Formula & Symmetry & Case & Theory & Near-Fermi-level density of states (DOS, window half-width ≈ 0.2 eV) [states/eV per atom] \\
\hline
SnCdPSb & R3m, no. 160 & at 6 GPa & LAK & 0.344 \\